DFT results

We ran HSE on tetragonal As2BIn2P (I-4m2) and found that its computed Eg (direct) is 0.692 eV.
When calcium carbide-I (+3% uniaxial deformation along [110]) is calculated with PBE0@PBE, the computed Eg (direct) is 4.495 eV.